First-principles data

TASK gives P on Si's site with added H near the interface of nitrided SiO2 on the polar faces of 4H-SiC (5.8 Å into the 4H-SiC from interface 1, the Si face, (0001), of 4H-SiC against nitrided SiO2) (remark: one site in one model; a metastable level in HSE06; the passivant doesn't stay bonded at the defect; the same calculation in HSE06 missed its lab check) a +2/+1 CTL referenced to the 4H-SiC VBM of 1.30 eV.